Calculations on BaPdGe2 [R-3m] with PBEsol yield a theoretical E_g of 0.0 eV.